First-principles data

compound & symmetry & system & method & remark & result \\
\hline
BaPdAgSn$_{2}$ intermetallic & Cmme & substitutional Au on the Pd site, sublattice concentration 1/6 & LDA & - & electronic DOS in a window of about ±0.4 eV centered on the Fermi energy 0.486 states/eV per atom \\
MgNbGa$_{2}$ intermetallic & P4/mmm & substitutional Cd on the Mg site, sublattice concentration 1/8 & r2SCAN & - & electronic DOS in a window of about ±0.4 eV centered on the Fermi energy 0.479 states/eV per atom \\
Nb4NiAs & P4/mcc & neutral As vacancy, 24-atom cell & OFR2 & - & electronic DOS in a window of about ±0.4 eV centered on the Fermi energy 1.027 states/eV per atom \\
iron silicide (Fe$_{15}$Si) & Pm$\bar{3}$m & neutral Fe monovacancy (site 4 of 4), supercell size: 32 atoms & vdW-DF-cx & - & electronic DOS in a window of about ±0.4 eV centered on the Fermi energy 0.983 states/eV per atom; spin polarization around the Fermi energy -0.50 %; cell spin magnetic moment 66 μ_B; maximum local spin moment 2.612 μ_B \\
Ni$_{7}$Ag$_{2}$ intermetallic & P$\bar{3}$1m & - & HSEsol & - & electronic DOS in a window of about ±0.4 eV centered on the Fermi energy 0.346 states/eV per atom; spin polarization around the Fermi energy -48.43 %; maximum local spin moment 0.919 μ_B \\
Hf6PtIn2 & P-62m & neutral Hf-on-In antisite, 27-atom cell & optB88-vdW & - & electronic DOS in a window of about ±0.4 eV centered on the Fermi energy 0.930 states/eV per atom \\
CsCl-type ruthenium monosilicide & - & substitutional In on the Si site, sublattice concentration 1/16 & HSE12 & - & electronic DOS in a window of about ±0.4 eV centered on the Fermi energy 0.094 states/eV per atom \\
TiPt4Se10 & P-3m1 & - & TM & - & electronic DOS in a window of about ±0.4 eV centered on the Fermi energy 0.259 states/eV per atom \\
Pt$_{3}$Al$_{2}$ intermetallic & P6$_{3}$/mmc & - & r2SCAN & - & electronic DOS in a window of about ±0.4 eV centered on the Fermi energy 0.208 states/eV per atom \\
CaF2-type platinum dialuminide & - & substitutional Bi on the Al site, sublattice concentration 1/16 & LDA & - & electronic DOS in a window of about ±0.4 eV centered on the Fermi energy 0.388 states/eV per atom \\
Ti$_{3}$Au$_{4}$ intermetallic & I4/mmm & neutral Au monovacancy (14-fold site), supercell size: 35 atoms & PBEsol & - & electronic DOS in a window of about ±0.4 eV centered on the Fermi energy 0.679 states/eV per atom; spin polarization around the Fermi energy 7.67 %; cell spin magnetic moment 1.723 μ_B; maximum local spin moment 0.320 μ_B \\
VCo3 & Pm-3m & - & HSE12s & - & electronic DOS in a window of about ±0.4 eV centered on the Fermi energy 0.373 states/eV per atom \\
Pd$_{3}$In intermetallic & Pm$\bar{3}$m & substitutional Cr on the In site, sublattice concentration 1/8 & HSE06 & - & electronic DOS in a window of about ±0.4 eV centered on the Fermi energy 0.538 states/eV per atom; spin polarization around the Fermi energy 8.82 %; maximum local spin moment 3.774 μ_B \\
CrPt$_{6}$Au intermetallic & P4/mmm & neutral Cr on the Pt site (next to 4 Cr and 8 Pt), supercell size: 32 atoms & r2SCAN+rVV10 & - & electronic DOS in a window of about ±0.4 eV centered on the Fermi energy 0.966 states/eV per atom; spin polarization around the Fermi energy 34.46 %; maximum local spin moment 2.950 μ_B \\
TiMnTe4 & P-3m1 & - & TASK & - & electronic DOS in a window of about ±0.4 eV centered on the Fermi energy 0.416 states/eV per atom; spin polarization around the Fermi energy 53.77 %; maximum local spin moment 3.869 μ_B \\
calcium copper fluoride (CaCuF$_{5}$) & C2/c & substitutional Y on the Ca site, sublattice concentration 1/4 & PBEsol & not the ground state; doubtful: the moment doesn't fit the electron count, so bands are partly filled on this k-mesh & electronic DOS in a window of about ±0.4 eV centered on the Fermi energy 0.236 states/eV per atom; spin polarization around the Fermi energy 17.69 %; cell spin magnetic moment 6.449 μ_B; maximum local spin moment 1.027 μ_B \\